DFT results

crystal  space group  method  size of the spin moment per manganese atom with spin-orbit interaction included [Bohr magnetons]
BiBr₆KMn  P3̄1c  r2SCAN+U+rVV10  4.57